Calculated properties

| crystal | space group | case | theory | remark | result |
|---|---|---|---|---|---|
| trigonal SnGa2Au2Sr | #164 | (11-20) surface, 4.5 Å slab | r²SCAN | - | density of electronic states g(E) within roughly 0.2 eV on either side of the Fermi level 0.523 states/eV per atom |
| orthorhombic Zn2RhIr2Y3Mg | #38 | neutral zinc-on-rhodium antisite defect (Zn_Rh), 36-atom host supercell | r²SCAN | - | mean radial shift ⟨Δr⟩ of the defect's first neighbours (negative if inward) 0.045 Å; maximum host-atom displacement Δr_max 0.059 Å |
| tetragonal RhNbZr2 | #123 | (110) surface, 11.6 Å slab | HSE06 | - | work function φ 4.05 eV |
| orthorhombic Ni3Al (trinickel aluminide) | #59 | (001) surface, 12.8 Å slab | LDA | - | density of electronic states g(E) within roughly 0.2 eV on either side of the Fermi level 1.231 states/eV per atom |
| monoclinic ZnTi8Sb2 | #12 | (100) surface, 13.5 Å slab | HSE06 | doubtful: it includes the strain energy of another functional's geometry | surface formation energy 1.38 J/m2 |
| monoclinic InSc4Se6 | #11 | lead-on-indium substitution (Pb_In), 1/4 substitution | r2SCAN+rVV10 | - | density of electronic states g(E) within roughly 0.4 eV on either side of the Fermi level 0.325 states/eV per atom |
| MgCd3Hg3Te7 | Cm | S substituting for Te (site 2 of 7), 1 in 21 | HSE06 | - | calculated widest DOS gap near the Fermi level E_F 0.642 eV; calculated ε(lowest unoccupied) − ε(highest occupied) 0.642 eV |
| monoclinic ZrCs2Cl4Br2 | #12 | - | HSEsol | - | calculated min. direct gap 4.501 eV |
| tetragonal Fe9Se2S6 | #139 | - | HSE06 | doubtful | calculated band gap 0.00 eV |
| monoclinic Sn2Si5C6Ge | #8 | gallium-on-silicon substitution (Ga_Si) (site 2 of 5), 10% Ga doping | r2SCAN+rVV10+SOC | - | density of electronic states g(E) within roughly 0.4 eV on either side of the Fermi level 0.038 states/eV per atom |
| Pd3NiCu2 | P4/mmm | (110) surface, 6.2 Å film | HISS | doubtful: it includes the strain energy of another functional's geometry | surface formation energy 1.18 J/m2 |
| Y2CuAl3 | Cm | (010) surface, 11.1 Å film | vdW-DF3-opt1 | - | work function φ 3.99 eV |
| cubic Ga2Ti6O | #225 | (111) surface, 4.6 Å slab | HSE06 | doubtful | work function φ 4.65 eV |
| NiGeO3 | R-3 | (0001) surface, 18.2 Å film | PBEsol | - | largest local magnetic moment (spin contribution) 1.572 μB |
| tetragonal Al3Ru2 | #139 | lithium-on-ruthenium substitution (Li_Ru), 1/18 substitution | optB88-vdW | - | density of electronic states g(E) within roughly 0.4 eV on either side of the Fermi level 0.307 states/eV per atom |
| LaZrSbO6 | P312 | N substituting for O, 5.56% N | r2SCAN+D3(BJ) | - | net spin magnetization integrated over the cell 1 μB; largest local magnetic moment (spin contribution) 0.719 μB |
| triclinic Sn3HfSe8 | #2 | antimony-on-selenium substitution (Sb_Se) (site 1 of 4), 1/16 substitution | vdW-DF-cx | - | calculated ε(lowest unoccupied) − ε(highest occupied) 0.000 eV |
| monoclinic Ni5FeB4 | #12 | - | PBEsol | doubtful: the cell and its end members may not have kept one structure | formation energy referenced to the Immm phases of Fe3B2 and Ni3B2 53.73 meV per atom |
| tetragonal ordered Cd0.5Hg0.5Te | #122 | lead-on-cadmium substitution (Pb_Cd), 1/8 substitution | PBEsol | doubtful | net spin magnetization integrated over the cell 0.236 μB; largest local magnetic moment (spin contribution) 0.036 μB |
| MgSc2In | Pmmm | (110) surface, 5.2 Å film | r²SCAN | - | calculated band gap 0.00 eV |
| tetragonal AlIn4P4As | #119 | (100) surface, 6.2 Å slab | optPBE-vdW | - | electron affinity χ 4.83 eV |
| hexagonal PbCdEu | #186 | (11-20) surface, 5.0 Å slab | HSEsol | doubtful: it includes the strain energy of another functional's geometry | surface formation energy 0.83 J/m2 |
| monoclinic ordered Hf0.5Ti0.5Ni | #11 | (010) surface, 4.0 Å slab | HSE06 | - | density of electronic states g(E) within roughly 0.2 eV on either side of the Fermi level 0.735 states/eV per atom |
| tetragonal ZnIr2Sc3 | #123 | (110) surface, 9.0 Å slab | r2SCAN+SOC | - | work function φ 3.94 eV |